trigonal TiPb₇Li₈K₈F₄₈ (P312) by PBE0 → cell volume per atom 16.6 Å3/atom
rhombohedral Fe₄Zr₅As₄ (R3m) by r2SCAN → ρ 7.20 g/cc, E_hull (compound itself excluded from the hull) 419 meV/atom, cohesive energy of the solid 4.96 eV/atom, electronic DOS g(EF) 0.56 per eV per atom
monoclinic Zr₈O₃N (C2/m), (2 0 1) facet by r2SCAN → specific surface energy 1.63 J/m^2
tetragonal Ba₇Sb₃O₂ (I4/mmm) by r2SCAN → shear modulus 19 GPa, Young's modulus of elasticity 50 GPa
rhombohedral Al₈BC₅ (R-3m) by r2SCAN → total magnetic moment per atom 0.00 μB/atom
cubic RuHf₃Ca₂₄O₃₂ (Pm-3m) by PBE0 (remark: the magnetic order is undecided) → largest atomic magnetic moment 1.22 μB, saturation magnetisation μ_0M_s 0.03 T
monoclinic SnGa₂MgN₄ (Pc), elements: metals by r2SCAN → minimum swap energy ΔE_swap over pairs of unlike atoms 0.42 eV
tetragonal AlAg₂BSe₄ (I-4) by r2SCAN → formation enthalpy -0.42 eV/atom